DFT results

compound & space group & case & theory & remark & result \\
\hline
Be2BPN4 & Pc & (001) face & r2SCAN & may be polar & surface formation energy 3.02 J m-2 \\
ScHfW3C5 & P6_3mc & - & a learned potential, on a structure that the potential relaxed and DFT didn't & - & volume after relaxation with a machine-learning interatomic potential instead of DFT 10.83 Å³/atom; MLFF formation energy E_form of the MLFF-optimised structure without DFT re-optimisation -0.435 eV per atom; MLIP energy above competing phases (MLIP-relaxed structure, no DFT relaxation) 59 meV per atom \\
Ba4Sc2Hf2O11 & Ima2 & - & r2SCAN & - & V/N 15.5 Å³/atom \\
Ca3Cd2As2Se2 & R-3m & - & HSE06 & - & calculated electronic band gap 1.53 eV \\